Simulation summary

Within LDA, ordered Zr₀.₅Ti₁.₅N(010) in Amm2 (6.9 Å film) is found to have an average DOS within approximately ±0.2 eV of the Fermi level of 0.845 states/eV per atom.
Y5Te in P4/mmm was studied in PBEsol, where its lowest zone-centre optic mode frequency (negative when imaginary) equals 59.10 1/cm.
Within r2SCAN, the (100) surface of CrRu3 in Imm2 (8.0 Å film) (remark: doubtful: a missing or small moment may come from starting with too little spin, or none) is found to have a surface formation energy of 3.21 J m⁻².
Within HSE12s, a neutral Cu vacancy (VCu) (site 1 of 2) in Cu₂RhTa in I-4m2 (36-atom cell) is found to have an average DOS within approximately ±0.4 eV of the Fermi level of 0.348 states/eV per atom.
An atomically thin sheet of GaGeSe in R-3m (2 layers) was studied in HSE06+D3, where its computed band gap equals 1.24 eV.
Within PBEsol, BaGa₆Mg₂ in Immm is found to have a volume of 21.5 Å³/atom.
Al5P2As3 in C2 was studied in r2SCAN, where its volume equals 21.9 Å³/atom.
Within r2SCAN, Ag₃Al₂Ga(010) in Pmmn (13.1 Å film) is found to have a surface formation energy of 0.98 J m⁻².
Within PBEsol+DMFT, FeRu2Co5Ni2 in Cm is found to have a computed band gap of 0.00 eV.
Within r2SCAN, Co₂GeNSr(100) in Cmcm (3.9 Å film) is found to have a surface formation energy of 1.36 J m⁻².
The (110) surface of Pt3Ni5 in P4/mmm (9.4 Å film) was studied in r2SCAN, where its magnetic moment per atom equals 0.68 Bohr magnetons per atom.
Within HSE06, LiC₂HO₂(010) in P-1 (4.7 Å film) is found to have a computed Eg (direct) of 4.571 eV.
Within r²SCAN+SOC, Au₃InSc₂(10-10) in P-3m1 (4.1 Å film) (remark: doubtful: it includes the strain energy of another functional's geometry) is found to have a surface formation energy of 1.22 J m⁻².
Hf₃Ta₃VZr₂ in R3 was studied in HSE06, where its computed band gap equals 0.00 eV.
Within r²SCAN+SOC, Zr substituting for Y in Ba2YPdO6 in Fm-3m (1 in 4) is found to have a substitution energy E_sub of -2.22 eV.
Within AM05, an Au substitutional on Ir (AuIr) (site 3 of 3) in B₄Ca₂Ir₅ in Fmmm (1 in 15) is found to have an average DOS within approximately ±0.4 eV of the Fermi level of 0.194 states/eV per atom.